Calculated properties

SiTaW [P-62m, #189]
functional: LDA
remark: doubtful: it includes the strain energy of another functional's geometry
formation energy: -0.4 eV atom⁻¹

tetradymite (Bi2STe2) [R-3m]
functional: optB88-vdW
remark: doubtful: it includes the strain energy of another functional's geometry
formation energy: -0.4 eV atom⁻¹

Mo2S6Sn [P3m1, #156]
functional: r2SCAN+D3(BJ)
formation energy: -0.7 eV atom⁻¹

Y3MnAl3Pb2 [P-62m]
functional: PBEsol
formation energy: -0.4 eV atom⁻¹

Te2Ti [P63/mmc, #194]
functional: vdW-DF-cx
remark: doubtful: it includes the strain energy of another functional's geometry
formation energy: -0.6 eV atom⁻¹
measured: Te2Ti (P-3m1): formation enthalpy -50.9 kcal/mol

Pd5Al [P4/mmm]
functional: PBEsol
formation energy: -0.4 eV atom⁻¹

Ir6MnMo [P-6m2, #187]
functional: r2SCAN+rVV10
remark: not the ground state; doubtful: it includes the strain energy of another functional's geometry
formation energy: -0.3 eV atom⁻¹

Co4MnPd [Cm, #8]
functional: MACE-MPA-0 (machine-learned potential)
formation energy: 0.1 eV atom⁻¹

Li3Pd7 [C2/m, #12]
functional: PBEsol
formation energy: -0.3 eV atom⁻¹

BaNa2Nb2O7 [I4/mmm, #139]
functional: MACE-MPA-0 (machine-learned potential)
formation energy: -2.7 eV atom⁻¹

Co2Ni5Ru5 [C2/m, #12]
functional: PBEsol
formation energy: 0.1 eV atom⁻¹

FeCo7 [Cmmm]
functional: PET-OMat-S (machine-learned potential)
formation energy: 0.0 eV atom⁻¹

Cu5NiAl6 [Cmmm]
functional: LDA
remark: doubtful: it includes the strain energy of another functional's geometry
formation energy: -0.3 eV atom⁻¹

Ba4Bi5Sn2 [P2/m, #10]
functional: PET-OMat-S (machine-learned potential)
formation energy: -0.7 eV atom⁻¹

BaMnSb [P4/nmm, #129]
functional: HSE06
remark: not the ground state; doubtful: it includes the strain energy of another functional's geometry
formation energy: -0.6 eV atom⁻¹

CdMoZr2 [P4/mmm, #123]
functional: RPA@r2SCAN
formation energy: -0.1 eV atom⁻¹

BaPtZn3 [Pm-3m, #221]
functional: HSE06
formation energy: -0.5 eV atom⁻¹

S2Se2Te2Ti3 [P3m1, #156]
functional: rev-vdW-DF2
formation energy: -1.1 eV atom⁻¹

PbSSnTe [P21/m, #11]
functional: rMS-RPBEl
remark: doubtful: it includes the strain energy of another functional's geometry
formation energy: -0.3 eV atom⁻¹

BiOPSr4 [I4mm, #107]
functional: SCAN+rVV10
formation energy: -1.7 eV atom⁻¹

Ga5N4P [R3m, #160]
functional: LDA
remark: doubtful: it includes the strain energy of another functional's geometry
formation energy: -0.7 eV atom⁻¹

CsLa2O4Rb [P-6m2, #187]
functional: MACE-MPA-0 (machine-learned potential)
formation energy: -2.7 eV atom⁻¹

CuNb2Ti [P4mm, #99]
functional: PET-OMat-S (machine-learned potential)
formation energy: 0.0 eV atom⁻¹

Fe3MnN4 [P-43m, #215]
functional: r2SCAN
remark: doubtful: two programs disagree under PBEsol
formation energy: -0.1 eV atom⁻¹